{"compound": "pristine ruthenium (0001) substrate", "system": "C atom (bonded to N and 3 C) of intact adsorbed Ta(NtBu)(NEt2)3, surface coverage 0.63 nm⁻²", "method": "RPBE ΔSCF on r2SCAN+rVV10 geometries", "remark": "its lab check passed, but had no case like this", "binding energy of the C 1s photoemission line (zero at the Fermi level, calibrated using one measured line) [eV]": 286.02}
{"compound": "gaseous Ti(CF3)Cl3", "system": "name: trichloro(trifluoromethyl)titanium", "method": "G0W0@ωB97X-D3(BJ)//ωB97X-D3(BJ)", "remark": "not checked against measurements", "binding energy of occupied level 13, counted from the highest, with levels of like energy grouped [eV]": 23.3, "binding energy of occupied level 14, counted from the highest, with levels of like energy grouped [eV]": 25.2, "binding energy of occupied level 15, counted from the highest, with levels of like energy grouped [eV]": 38.1, "binding energy of occupied level 16, counted from the highest, with levels of like energy grouped [eV]": 40.5}
{"compound": "monoclinic (P21/c) Hf0.5Zr0.5O2 with Sc on 9.38% of the cation sites and V on 9.38% of the cation sites", "system": "stress-free, one quasi-random Hf13Zr13Sc3V3O64 cell", "method": "HSE06 on r2SCAN+rVV10 geometries", "remark": "not checked against measurements", "computed bandgap energy (counting any defect levels) [eV]": 3.33}
{"compound": "Ti (titanium)", "space_group": "P6_3/mmc", "system": "freestanding [0001]-oriented nanowire, 1.07 nm in diameter,, 24-atom repeat unit", "method": "PBEsol on rescaled r2SCAN geometries", "remark": "functionals differ widely on its moments", "maximum atomic magnetic moment [Bohr magnetons]": 0.00}
{"compound": "one Ti atom on free-standing monolayer 1H-WS2 with a vacancy of one W and all its six S neighbours", "method": "HSE06+rVV10 on r2SCAN+rVV10 geometries", "remark": "not checked against measurements; the empty opening is metastable; leaving the opening costs more", "out-of-plane migration barrier through the layer, starting at the deepest site [eV]": 0.42}
{"compound": "polar Pca2₁ phase of Hf0.25Zr0.75O2 with 6.25 cat.% Mg and compensating vacancies on 3.12% of O sites", "system": "stress-free, single Zr23Hf7Mg2O62 special quasirandom structure, collective polarization reversal through the Pbcm intermediate with oxygen crossing the cation planes", "method": "DFT (r2SCAN)", "remark": "not checked against measurements", "energy barrier to polarisation reversal, ΔEb [meV per formula unit]": 156.5, "energy of the switched state relative to the initial state, with the dopant sites unchanged [meV per formula unit]": 16.3, "c-axis spontaneous polarization, half the polarization change on switching [μC/cm²]": 69.8}
{"compound": "silicon-doped InAlP2 (P-4m2) containing 6.8×10²⁰ cm⁻³ of substitutional Si_In (6.25% of that sublattice)", "system": "ordered alloy phase, periodic dopants in the neutral charge state, undoped r2SCAN lattice vectors, spin-orbit effects omitted", "method": "TASK on r2SCAN geometries", "remark": "not checked against measurements", "εF − εc for rigid undoped-host bands at matched electron concentration [eV]": 0.159, "density of states at EF with the host bands unperturbed and EF shifted to give the same electron concentration [per eV per cm³]": 4.7e+21}
{"compound": "adsorbed SiH3N(CH3)2 on Si-terminated Mo3Si(110) carrying 7.4 pre-adsorbed Br per nm²", "system": "lateral cell area: 1.35 nm²", "method": "r2SCAN+rVV10//rev-vdW-DF2", "remark": "a rough estimate, and no saddle; the path's top lies elsewhere", "barrier to passage of the molecule through the surface layer, measured from the gas phase [eV]": 0.63}
{"compound": "amorphous Ga-Zn oxide (Ga:Zn = 1:5)", "system": "O atom (neighbours Zn at 1.77 Å (which has 2 O), Zn at 1.91 Å (4 O), Zn at 1.92 Å (4 O); 3.07 Å from the defect) at an O vacancy (charge +2; the missing O was bonded to 1 Ga and 2 Zn; nearest metals Ga at 1.8 Å, Zn at 2.1 Å, Zn at 2.5 Å, Zn at 3.2 Å and Zn at 3.6 Å)", "method": "DFT (r2SCAN)", "remark": "not checked against measurements; a learned potential made the glass; without the cell's charged background, about 0.2 eV higher per unit of positive charge; with the core hole its sign may differ", "initial-state O 1s core-level binding energy shift relative to the O average in the defect-free film [eV]": -0.22, "initial-state O 1s core-level binding energy shift relative to the same atom in the defect-free structure [eV]": 0.64}
{"compound": "gas-phase ion-pair formation e⁻ + Fe(acac)3 → Fe(acac)2⁺ + acac⁻ + e⁻", "system": "acac: acetylacetonato", "method": "PBE0-D3(BJ)//ωB97X-D3(BJ)", "remark": "not checked against measurements", "thermochemical threshold Eth(0 K) [eV]": 6.03}
{"compound": "luzonite-type Ga0.75Al0.25As", "system": "Ti at an interstitial site (Ti_i), chemically ordered alloy", "method": "DD-RSH-CAM", "remark": "a lower state may be missing; this method missed its lab check on levels", "emission bandwidth at room temperature for electron capture by a center of charge +2 [eV]": 0.21}
{"compound": "gas-phase addition Mo((CH3)3CN)2Cl2 + HI → Mo((CH3)3CNH)((CH3)3CN)Cl2I", "method": "ωB97X-D3(BJ)", "H–I distance in the product (broken bond) [Å]": 3.76, "H–I Mayer bond order in the product (broken bond)": 0.00, "d(Mo–I) of the new bond in the product [Å]": 2.73, "Mayer bond index for the Mo-I bond formed in the product": 1.10, "d(H–N) of the new bond in the product [Å]": 1.01, "Mayer bond index for the H-N bond formed in the product": 0.94}
{"compound": "Si(NHSiH3)F2-NHSiH3 + NH4⁺/HF2⁻ reaction in water (Si–N cleavage, silicon nitride cluster model)", "system": "microsolvated by 3 additional H2O, c(preassociated etchant) = 1 mol/L, associative path", "method": "B3LYP-D4/C-PCM", "remark": "this method missed its lab check; ωB97M-V's Si-N barriers are far below those from measured etch rates", "ΔG(lower → upper point) at T = 25 °C using the barrier-determining pair from ωB97M-V [kJ mol⁻¹]": 36.9}
{"compound": "layer of atomic F on stepped Ir(211)", "system": "9.6 F atoms per nm²", "method": "r2SCAN+rVV10 on rescaled rev-vdW-DF2 geometries", "remark": "the same calculation in rev-vdW-DF2 missed its lab check on pure metals", "average F adsorption energy referenced to gaseous HF less half a H2 molecule, negative if exothermic [eV]": -0.08}
{"compound": "Ni2Al3", "space_group": "P-3m1", "system": "Be on Ni's site", "method": "DFT (r2SCAN)", "remark": "not checked against measurements", "defect formation energy of dissolved Be, chemical potentials fixed by bulk Be and bulk Ni [eV]": 1.33}
{"compound": "a single Ge adatom on Ni(111)", "method": "RPBE", "shortest distance to an Ni atom at the most stable adsorption site [Å]": 2.35, "height h at the preferred adsorption site, above the top atom of the clean surface [Å]": 1.86, "Bader charge in the ground-state adsorption site [e]": 0.27, "magnitude of the Hirshfeld atomic spin population N↑ − N↓ of the adatom at the minimum-energy site [Bohr magnetons]": 0.11, "ΔE_hcp-fcc [eV]": 0.003}
{"compound": "CH4* → CH3* + H* on Al/Rh-terminated RhAl(110) with 7.9 CH3 per nm² already adsorbed", "system": "lateral cell area: 1.01 nm²", "method": "optB88-vdW//rev-vdW-DF2", "remark": "the same calculation in rev-vdW-DF2 missed its lab check on clean surfaces' barriers", "energy barrier for the surface reaction from the adsorbed initial state [eV]": 2.02, "Ea of the reverse step, with the products adsorbed apart as the reference [eV]": 0.35, "Ea,app (from the gas-phase reactant) [eV]": 1.86, "transition-state destabilisation relative to the clean surface, both energies referenced to the gas (positive = less stable) [eV]": 1.09}
{"compound": "thermal ALD of Mo on Mo(110) from Mo(PhEt)2, then H2O", "system": "doses: 10 Pa for 2 s then 100 Pa for 10 s, with 5 s purges, PhEt: ethylbenzene", "method": "a mean-field microkinetic model on rev-vdW-DF2 (worse than guessing on published processes)", "remark": "this model missed its lab check; the model has no sink for the precursor's carbon, so any that stays limits growth; saturation is unsure, as dense layers rebuild the surface; no growth of Mo, with solid MoC favoured; that may be false, as this functional puts deposition too far uphill", "net Mo gain per ALD cycle at a substrate temperature of 300 °C [atoms/nm²]": 0.016}
{"compound": "hydroxylated monoclinic ZrO2(-111), with 4.5 bridging OH per nm²", "system": "C atom (in CH3AlCl; bonded to 3 H and Al) of the adsorbed product of the step O-H* + AlMe2Cl → O-AlMeCl* + CH4, coverage 0.75 per nm²", "method": "r2SCAN ΔSCF on r2SCAN+rVV10 geometries", "remark": "its lab check passed, but had no case like this; the product may have lower forms", "EB(C 1s) (adsorbate-free surface E_vac = 0, calibrated to one experimental line) [eV]": 288.20}
{"compound": "an O vacancy holding one H in amorphous SnO2", "system": "charge +1, with H bonded to Sn at 1.73 Å, Sn at 2.20 Å, and 2.36 Å from the nearest O", "method": "DFT (r2SCAN)", "remark": "a learned potential made the glass; this method's wavenumbers just missed their lab check", "largest harmonic wavenumber of the hydrogen vibrations [cm^-1]": 1772, "Bader charge of the hydrogen atom [e]": -0.43}
{"compound": "gas-phase protolysis Ni(CH2CHCH2)Cp + H2O2 → Ni(OOH)Cp + CH3CHCH2", "method": "ωB97X-D3(BJ)", "activation entropy at 298 K and 1 bar relative to the separated reactants on the singlet surface [J/(mol K)]": -162.1, "ZPE correction to the singlet barrier height measured from the isolated reactants [kJ mol⁻¹]": -7.8}
{"compound": "wurtzite ZnO", "space_group": "P63mc", "system": "Li on Zn's site next to a vacancy of O, charge 0, spin 1/2, about Cs symmetry, nucleus: O with 4 Zn at 1.93 to 1.99 Å, 4.56 Å from the atom with the most spin", "method": "PBEsol on HSE06 geometries", "remark": "this charge is never the stable one", "¹⁷O isotropic hyperfine coupling constant [MHz]": -13.3, "uniaxial hyperfine constant b of the oxygen-17 nucleus (A∥ = a + 2b) [MHz]": -2.36, "quadrupolar coupling constant χ of oxygen-17 [MHz]": -1.00, "atomic spin population (Voronoi partitioning) [electrons]": 0.017}
{"compound": "pristine tantalum (110) substrate", "system": "F atom (bonded to 3 Ta of the surface; one of 2 alike) of reacted XeF2 (split into Xe (with no bond to the surface) and 2 × F (on Ta)), surface coverage 0.81 nm⁻²", "method": "PBEsol ΔSCF on r2SCAN+rVV10 geometries", "remark": "its lab check passed, but had no case like this; other products may be lower", "binding energy of the F 1s photoemission line (zero at the Fermi level, calibrated using one measured line) [eV]": 685.44}
{"compound": "HfZrO4", "space_group": "Pc", "system": "C on O's site next to Ga on Hf's site, an ordered alloy, in its lowest form at each charge", "method": "hybrid DFT (HSE06)", "remark": "its two charges lie on unlike sites or axes; not checked against measurements", "(+/3+) transition level above the valence band [eV]": 3.05, "pressure derivative of the (+3/+1) level position above the valence-band maximum [meV/GPa]": -14, "linear pressure coefficient of E_CBM − ε(+3/+1) [meV/GPa]": 25}